Crystal, Space group, System, Method, Result
BiAu3S4, No. 121, -, WC, D(E) averaged from about 0.2 eV below to about 0.2 eV above E_F 0.636 states/eV per atom
MoRu4Nb3, No. 123, in the unit cell of Nb3W4Mo, optB88-vdW, D(E) averaged from about 0.2 eV below to about 0.2 eV above E_F 1.670 states/eV per atom
Zn2PtY3, No. 164, -, DFT-r2SCAN, "D(E) averaged from about 0.2 eV below to about 0.2 eV above E_F 0.549 states/eV per atom; orientationally averaged unscreened plasma frequency 3.937 eV; intraband plasma energy for polarisation parallel to the basal plane 4.085 eV; bare c-axis plasma frequency ω_p,c 3.622 eV; orientationally averaged ρλ figure of merit 16.81 10⁻¹⁶ Ω m²; basal-plane ρλ 15.87 10⁻¹⁶ Ω m²"
Mo2VTiO6, No. 146, -, GAM, D(E) averaged from about 0.2 eV below to about 0.2 eV above E_F 0.679 states/eV per atom; spin polarisation of the electronic states near the Fermi level -1.30 %; max. atomic spin moment m_s 1.564 μ_B
NbRuSi, P-6m2, -, GW (G0W0@PBEsol), D(E) averaged from about 0.2 eV below to about 0.2 eV above E_F 0.497 states/eV per atom; Fermi-surface average of v_F 5.608 10⁵ m/s
Ni2CuAl, Pmmm, -, WC, D(E) averaged from about 0.2 eV below to about 0.2 eV above E_F 0.348 states/eV per atom; Fermi-surface average of v_F 5.616 10⁵ m/s; energy difference ΔE with respect to the P4/mmm phase 48.56 meV atom⁻¹
1T-VSe2, P-3m1, +0.8% biaxial strain in the (0001) plane, DFT (LDA), D(E) averaged from about 0.2 eV below to about 0.2 eV above E_F 0.825 states/eV per atom; Fermi-surface average of v_F 2.626 10⁵ m/s; spin polarisation of the electronic states near the Fermi level 0.94 %; max. atomic spin moment m_s 0.364 μ_B; strain energy 1.034 meV atom⁻¹; ⟨σ_∥⟩ (tension positive) 1.313 GPa
NiIr2, P-3m1, -, SCAN+rVV10, D(E) averaged from about 0.2 eV below to about 0.2 eV above E_F 1.034 states/eV per atom; Fermi-surface average of v_F 4.626 10⁵ m/s
Hf2MoPt, Fm-3m, -, DFT-PBEsol, D(E) averaged from about 0.2 eV below to about 0.2 eV above E_F 0.342 states/eV per atom; Fermi-surface average of v_F 4.642 10⁵ m/s
RuAg2Br6, No. 225, in the unit cell of K2RuBr6, PBEsol+SOC, D(E) averaged from about 0.2 eV below to about 0.2 eV above E_F 0.490 states/eV per atom; max. atomic spin moment m_s 1.306 μ_B; max. abs. orbital moment on a single atom 0.162 μ_B
NbPd6Ga, P4/mmm, on the lattice of NbNi6Ga, DFT-r2SCAN, D(E) averaged from about 0.2 eV below to about 0.2 eV above E_F 0.178 states/eV per atom
Ga2Ti6P, No. 189, -, MS-PBEl, D(E) averaged from about 0.2 eV below to about 0.2 eV above E_F 0.764 states/eV per atom
SnZrSe3Te, No. 156, -, r2SCAN+rVV10, D(E) averaged from about 0.2 eV below to about 0.2 eV above E_F 0.173 states/eV per atom
Zr2HfN, No. 5, -0.5% axial strain in the [100] direction, DFT-PBEsol, "D(E) averaged from about 0.2 eV below to about 0.2 eV above E_F 0.597 states/eV per atom; strain energy 0.238 meV atom⁻¹; σ (uniaxial, tension positive) -0.848 GPa"
Au8WNb, No. 65, -, HSE03, D(E) averaged from about 0.2 eV below to about 0.2 eV above E_F 0.378 states/eV per atom
PdNb4, No. 12, -, DFT-PBEsol, D(E) averaged from about 0.2 eV below to about 0.2 eV above E_F 0.875 states/eV per atom; Hill shear modulus 64.08 GPa; VRH-averaged elastic modulus E 172.8 GPa; Poisson's ratio (Hill) 0.348; isotropic aggregate V_P 5.405 km s⁻¹; transverse elastic wave velocity in the polycrystal 2.607 km s⁻¹
GaPdHf4, No. 97, -, DFT-HSE06, D(E) averaged from about 0.2 eV below to about 0.2 eV above E_F 0.673 states/eV per atom
TiPd2Cd, P4/mmm, -, DFT-r2SCAN, "D(E) averaged from about 0.2 eV below to about 0.2 eV above E_F 0.720 states/eV per atom; Fermi-surface average of v_F 3.651 10⁵ m/s; orientationally averaged unscreened plasma frequency 4.814 eV; intraband plasma energy for polarisation parallel to the basal plane 4.801 eV; bare c-axis plasma frequency ω_p,c 4.838 eV; orientationally averaged ρλ figure of merit 10.11 10⁻¹⁶ Ω m²"
CoIrMoW, No. 47, "(001) biaxial strain, ε_∥ = +2.4%, ε_⊥ = 0", DFT-PBEsol, D(E) averaged from about 0.2 eV below to about 0.2 eV above E_F 0.572 states/eV per atom; Fermi-surface average of v_F 5.589 10⁵ m/s; strain energy 33.94 meV atom⁻¹; ⟨σ_∥⟩ (tension positive) 15.64 GPa
In2AlMg, No. 119, -, DFT-HSE06, D(E) averaged from about 0.2 eV below to about 0.2 eV above E_F 0.355 states/eV per atom; Fermi-surface average of v_F 13.67 10⁵ m/s
Au3Pt, No. 123, in the unit cell of NiAu3, DFT-HSE06, D(E) averaged from about 0.2 eV below to about 0.2 eV above E_F 0.253 states/eV per atom; Fermi-surface average of v_F 10.88 10⁵ m/s
GaAl2PdSr2, No. 187, -, DFT-PBEsol, D(E) averaged from about 0.2 eV below to about 0.2 eV above E_F 0.691 states/eV per atom
SnAu2Mg, No. 6, -, DFT-HSE06, D(E) averaged from about 0.2 eV below to about 0.2 eV above E_F 0.281 states/eV per atom; Fermi-surface average of v_F 9.850 10⁵ m/s
AlNaSi, No. 187, -, DFT-PBEsol, D(E) averaged from about 0.2 eV below to about 0.2 eV above E_F 0.247 states/eV per atom; Fermi-surface average of v_F 5.339 10⁵ m/s
AgAuLaGe2, No. 119, -, DFT-PBEsol, D(E) averaged from about 0.2 eV below to about 0.2 eV above E_F 0.270 states/eV per atom; Hill shear modulus 46.16 GPa; VRH-averaged elastic modulus E 120.0 GPa; second-order elastic constant C11 157.9 GPa; second-order elastic constant C12 52.52 GPa; second-order elastic constant C13 81.45 GPa
Nb3C2, No. 127, -, AM05, D(E) averaged from about 0.2 eV below to about 0.2 eV above E_F 0.437 states/eV per atom
ZnCoZr, No. 63, "under uniaxial strain of +1.6% in the [001] direction, other dimensions fixed", DFT-PBEsol, "D(E) averaged from about 0.2 eV below to about 0.2 eV above E_F 0.595 states/eV per atom; strain energy 2.782 meV atom⁻¹; σ (uniaxial, tension positive) 3.584 GPa"
Al4CuPtTi2, No. 38, -, DFT-r2SCAN, D(E) averaged from about 0.2 eV below to about 0.2 eV above E_F 0.677 states/eV per atom
Au2Tl2Se3S, No. 38, "under uniaxial strain of +2.4% in the [010] direction, other dimensions fixed", DFT-PBEsol, "D(E) averaged from about 0.2 eV below to about 0.2 eV above E_F 0.105 states/eV per atom; strain energy 1.513 meV atom⁻¹; σ (uniaxial, tension positive) 0.778 GPa"
NiRhMo6, No. 200, -, DFT-PBEsol, D(E) averaged from about 0.2 eV below to about 0.2 eV above E_F 1.199 states/eV per atom; Hill shear modulus 103.2 GPa; VRH-averaged elastic modulus E 275.5 GPa; second-order elastic constant C11 510.3 GPa; second-order elastic constant C12 160.7 GPa; second-order elastic constant C44 71.52 GPa
AgPdC2, No. 194, -, MS1, D(E) averaged from about 0.2 eV below to about 0.2 eV above E_F 0.423 states/eV per atom
AgAuYCa, No. 216, -, DFT-r2SCAN, D(E) averaged from about 0.2 eV below to about 0.2 eV above E_F 0.654 states/eV per atom; Fermi-surface average of v_F 6.077 10⁵ m/s; orientationally averaged unscreened plasma frequency 5.631 eV; orientationally averaged ρλ figure of merit 10.37 10⁻¹⁶ Ω m²